First-principles data

MS1 gives L10 CoNi (started as Cmmm) a formation energy of -0.07 eV per atom.
DFT (r2SCAN) gives AuInS2 (No. 84) a formation energy of -0.48 eV per atom.